NiCu4Al5 in C2/m, (30-1) facet, spin-unpolarized by r²SCAN → surface energy γ 1.72 J m-2
HoAu2Zn9 in I41/amd, (310) surface by r²SCAN → surface energy γ 1.16 J m-2
IrAsSe in P213 by r²SCAN → heat of formation -0.61 eV per atom
Mo3C2 in R-3c, temperature: 1600 by PET-MAD, by classical dynamics → mean αL (300–1600 K) from uMLIP molecular dynamics 8.8 ×10⁻⁶ K⁻¹